{"compound": "diffusion of the pair of substitutional Cu and a vacancy on N sites along the Σ3 (112)[1-10] symmetric tilt grain boundary in rock-salt TiN", "method": "PBEsol", "remark": "not checked against measurements; a path might leave an antisite behind", "migration barrier (along [11-1]) [eV]": 5.08, "migration barrier in the easiest direction minus the bulk's [eV]": -0.25, "migration barrier in the easiest direction minus the bulk's, plus the segregation energy [eV]": -4.22}
{"compound": "zinc blende gallium monoarsenide", "system": "migration of the Mn interstitial, path: the lowest for long-range travel, charge +2", "method": "PBEsol", "migration barrier [eV]": 0.67}
{"compound": "Al3Sc", "space_group": "Pm-3m", "system": "Ga migration by the vacancy mechanism, on Al's site, paired with a vacancy of Al", "method": "PBEsol on r2SCAN geometries", "remark": "not checked against measurements; activation energies built on it missed their lab check", "migration barrier (in all three dimensions) [eV]": 1.06, "top of the highest hop in which the guest moves (above the lowest guest-vacancy pair) [eV]": 0.85}
{"compound": "diffusion of the Al self-interstitial along the Σ7 (321)[-111] symmetric tilt grain boundary in CsCl-type NiAl", "method": "RPBE", "remark": "not checked against measurements", "migration barrier (along [-111]) [eV]": 0.90}
{"compound": "Al atom adsorbed on the mixed Al–Rh termination of CsCl-type RhAl(211)", "system": "ideal cut", "method": "PBEsol", "remark": "the same calculation in r2SCAN missed its lab check on pure metals' adatoms; this ideal face wouldn't be stable in equilibrium", "migration barrier (along [01-1]) [eV]": 1.45, "migration barrier (across [01-1]) [eV]": 1.47}
{"compound": "beta-trisilicon tetranitride", "system": "migration of the Al interstitial, path: the lowest for long-range travel along one line, charge +3", "method": "r2SCAN", "remark": "not checked against measurements", "migration barrier [eV]": 0.24, "migration volume (positive if pressure raises the barrier) [Å³]": 0.8, "slope of the migration barrier with tensile biaxial strain in the (001) plane [meV/%]": -43, "slope of the migration barrier with tensile strain under uniaxial stress along [100] [meV/%]": -13}
{"compound": "fcc elemental rhodium", "system": "vacancy-assisted diffusion of substitutional Ga on Rh sites, path: the lowest for long-range travel", "method": "PBEsol", "migration barrier [eV]": 1.78}
{"compound": "MoN (molybdenum mononitride)", "space_group": "Pnma", "system": "migration of the Co interstitial, axes b < c < a", "method": "optB86b-vdW on r2SCAN geometries", "remark": "not checked against measurements; the perfect host can distort, which makes this less sure", "migration barrier (along [010]) [eV]": 3.14, "migration barrier (in all three dimensions) [eV]": 3.51, "solution energy at the highest saddle (against bulk Co) [eV]": 6.72}
{"compound": "fcc aluminium", "system": "migration of the O interstitial, path: the lowest for long-range travel", "method": "r2SCAN", "migration barrier [eV]": 1.24}
{"compound": "the Al vacancy on Al-terminated D022 Al3Ta(101)", "system": "ideal cut, lowest-energy termination", "method": "PBEsol", "remark": "the same calculation in r2SCAN missed its lab check on pure metals' adatoms; this ideal face wouldn't be stable in equilibrium", "migration barrier (along [010]) [eV]": 0.80, "activation energy of diffusion, formation plus migration (along [010], stoichiometric crystal at 300 °C) [eV]": 1.14, "migration barrier (across [010]) [eV]": 1.03, "activation energy of diffusion, formation plus migration (across [010], stoichiometric crystal at 300 °C) [eV]": 1.37}
{"compound": "diffusion of the Al self-interstitial along the Σ3 (112)[1-10] symmetric tilt grain boundary in CsCl-type IrAl", "method": "r2SCAN", "remark": "not checked against measurements; a path might leave an antisite behind; may depend on the cell's width", "migration barrier (along [11-1]) [eV]": 1.21, "migration barrier in the easiest direction minus the bulk's [eV]": 0.36, "migration barrier in the easiest direction minus the bulk's, plus the segregation energy [eV]": -2.89}
{"compound": "fcc Ir", "space_group": "Fm-3m", "system": "Si migration by the vacancy mechanism, path: the lowest for long-range travel, on Ir's site, paired with a vacancy of Ir", "method": "r2SCAN", "migration barrier [eV]": 1.70}